Q: What does LAK give for PbCd3SeS3 [Cm] (remark: doubtful: it includes the strain energy of another functional's geometry)?
A: The mixing enthalpy with respect to I-42m PbCd<sub>3</sub>Se<sub>4</sub> and I-42m PbCd<sub>3</sub>S<sub>4</sub> is 0.419 meV/atom.

Task: estimate the MS1 result for monoclinic PbCd<sub>3</sub>Se<sub>2</sub>S<sub>2</sub> [C2, No. 5].
Answer: mixing enthalpy with respect to I-42m PbCd<sub>3</sub>Se<sub>4</sub> and I-42m PbCd<sub>3</sub>S<sub>4</sub> -1.351 meV/atom